crystal	symmetry	method	E_f [eV per atom]
rhombohedral Au1 Bi1 In1	R3̄m, No. 166	DFT-PBEsol	-0.1